crystal	case	theory	remark	result
amorphous InGaZnO4 with 6.9 OH groups/nm²	surface Zn atom (bonded to 3 O, and to Cl of the adsorbate; 3.4 Å below the adsorbate-free surface's top heavy atom) beside intact adsorbed BCl3, coverage 0.86 per nm²	HSE06 ΔSCF on r2SCAN+rVV10 geometries	its lab check passed, but had no case like this; one small patch, and a learned potential made the glass; the surface is metastable, as it has a lower form; a bond of the surface opens	zinc 2p3/2 core-electron binding energy shift (ΔCEBE) from the same level in the substrate 0.50 eV
monoclinic hafnia	point defect H_O, on the 4e site with 3 Hf + 1 O neighbours at a mean 2.19 Å	hybrid DFT (HSE06)	this method missed its lab check	highest stable charge state 1 e; lowest stable charge state q -1 e
SiH4 adsorbed on α-quartz SiO2(10-10) with 7.6 vicinal silanols per nm²	coverage 0.76 per nm², intact	r2SCAN+rVV10	this method missed its lab check	ΔE_ads (negative means binding) -0.22 eV
molybdenum at the Σ7 twist grain boundary on the (0001) plane of hcp ruthenium	substituting for Ru, 2.26 solute atoms per nm²	PBEsol + Landauer transport	the same calculation in r2SCAN missed its lab check on pure metals' clean boundaries; may not be converged	solute-induced increase in specific grain boundary resistance 0.038 fΩ m²; ASR (area-specific resistance) 0.663 fΩ m²; 1 − T̄ (T̄ = mean electron transmission probability) 52.6 %; G/A (Landauer) 0.7941 ×10¹⁵ S/m²
clean W(110) surface	reaction MoCp2H2 → MoH(C5H5)2* + H* (MoCp2H2 = bis(cyclopentadienyl)dihydridomolybdenum) at a full inhibitor layer of butanethiol (bound by BuSH → C4H9* + S* + ½ H2; 2.7 per nm²), less one molecule per cell,, 1.48 nm² cell, gas at 10 Pa	transition-state theory on optB88-vdW//r2SCAN+rVV10	not checked against measurements; its electronic state is in doubt; the inhibitors move aside, over an unknown barrier; with estimated vibrations	Arrhenius activation energy for reaction from the adsorbed state (250 °C) 0.60 eV; lg(k/s⁻¹) for the reaction starting from the adsorbed state, 250 °C 7.3; log10 kr (reverse reaction, kr in s⁻¹) at 250 °C 4.5; log10 of the fraction of impinging molecules that react at 250 °C 0.0
HCHO on NH-terminated TiN(111), with 1 ML NH in the next-layer N sites	coverage 1.08 per nm², intact	r2SCAN+rVV10	an idealized termination	shortest non-bonded adsorbate C to surface H distance 2.38 Å; largest C-O bond length change upon adsorption 0.009 Å; largest C-H bond length change upon adsorption -0.001 Å
CH adsorbed on the Mo (321) facet	-	r2SCAN+rVV10//rev-vdW-DF2	the same calculation in rev-vdW-DF2 missed its lab check	formation energy with CH4(g) and H2(g) as reference states 0.45 eV